Calculated properties

- amorphous multicomponent oxide with In, Ga and Zn cations in a mole ratio of 1:3:2, O atom (bonded to 2 In and 1 Ga at 1.80 to 2.13 Å), pristine structure from quench run 6: LAK on r²SCAN geometries (remark: such values missed their lab check; a learned potential made the glass) quadrupole coupling C_Q of ¹⁷O 3.80 MHz
- amorphous Si40O40N18C10H14 cell representing SiOCN with 11 at.% H, one NO molecule, at one cell's bottleneck, in a ring of 8 Si, 2 C, 1 N and 5 O atoms, centred 1.96 Å from the nearest atom of the undisturbed glass, closest contact N to H 2.33 Å: r²SCAN+rVV10 (remark: not checked against measurements; the glass is a bond-switching model; the search can miss sites where the gas takes an electron or reacts) barrier to permeation (highest point of the easiest path through the glass, relative to the free gas) 0.74 eV, barrier to diffusion (highest point of the easiest path through the glass, relative to the lowest site) 1.12 eV, zero-point correction to the barrier to permeation 0.05 eV
- bare molybdenum (110) substrate, loss peak (mostly the symmetric C-H stretch of CH3 bonded to O) in the infrared difference spectrum (after less before, reacting groups only, field normal to the surface, 20 cm-1 line width) of the step OMe* → O* + CH3* (earlier: OMe is adsorbed alone), in-plane cell area of 1.1 nm²: r²SCAN+rVV10 (remark: not checked against measurements; the product may have lower forms) infrared intensity lost (per cell, as that of one line of the same height) 18 km/mol
- dissociation of adsorbed C2H5 to adsorbed CH3 and CH2 on Si-terminated HfSi(210) (lattice constants b < c < a): harmonic transition-state theory on RPBE//rev-vdW-DF2 log10 of the forward rate constant in s⁻¹ (200 °C) -1.8, log10 of the forward rate constant in s⁻¹ (300 °C) 0.8, log10 of the forward rate constant in s⁻¹ (400 °C) 2.7, log10 of the backward rate constant in s⁻¹ (300 °C, per site at unit coverages) 2.6
- In on Al's site near the interface of amorphous Al2O3 on amorphous InGa3Zn2O8, 4.8 Å into the amorphous Al2O3 from interface 2, at a site bonded to 5 O, Fermi level at the VBM of amorphous InGa3Zn2O8, against tetragonal In and fcc Al: hybrid DFT (HSE06) (remark: one site in one model; a hybrid's energy for a metal is a doubtful reference; not checked against measurements) formation energy (charge 0) 3.70 eV
- gas-phase ion-pair formation e⁻ + Sb(SiMe3)Cl2 → SbCl2⁻ + SiMe3⁺ + e⁻: PBE0-D3(BJ)//ωB97X-D3(BJ) (remark: not checked against measurements; a ground state's spin is unsure) thermochemical threshold energy at 0 K 6.97 eV
- an O vacancy near the interface of amorphous Y2O3 on amorphous SiO2, 1.3 Å into the amorphous SiO2 from interface 1, at a site bonded to 2 Si + 1 Y: HISS (remark: one site in one model; includes a wider rearrangement of the stack; not converged with the cell's size; the same calculation in HSE06 missed its lab check) transition level above valence band of amorphous Y2O3 (+2/0) 2.83 eV
- amorphous indium gallium oxide with an atomic In:Ga ratio of 1:2, Ga atom (neighbours O at 1.78, 1.79, 1.83 and 1.93 Å; nearest metal In at 3.02 Å; 2.43 Å from the defect) at interstitial H (charge +1; as a hydroxyl; nearest metals Ga at 2.2 Å, Ga at 2.4 Å, Ga at 2.7 Å, Ga at 2.7 Å and Ga at 2.8 Å): LAK on r²SCAN geometries (remark: such values missed their lab check; a learned potential made the glass; includes a lasting rearrangement of the glass) quadrupole coupling C_Q of ⁷¹Ga 29.8 MHz, field-gradient asymmetry η 0.18
- As2Se3 (space group C2/m), interstitial H, in the growth that favours it most, with chemical potentials relative to the elements of -0.71 eV for H: r²SCAN+rVV10 with HSE06 band edges (remark: a lower state may be missing; not checked against measurements) formation energy with Fermi level at valence band top (charge 0) 1.62 eV
- the reaction CH3CH2I* → C2H5* + I* on Ru(0001) precovered with 2.5 acac per nm², 1.59 nm² cell, acac: acetylacetonate: harmonic transition-state theory on RPBE//rev-vdW-DF2 log10 of the backward rate constant in s⁻¹ (300 °C, per site at unit coverages) -9.8
- MgZn3Se4 (space group P-43m), Pt on Mg's site, an ordered alloy: hybrid DFT (HSE06) emission width at 300 K (hole capture at charge -1) 0.32 eV
- monoclinic hafnium oxide (space group P2_1/c), nearest-neighbor Nb_Hf–In_Hf pair, charge -1, spin 1/2, about C1 symmetry, nucleus: Hf with 7 O at 2.05 to 2.25 Å, 3.3 Å from the atom with the most spin: DD-PBE0 on HSE06 geometries net spin on the atom (in its Voronoi cell) 0.000 electrons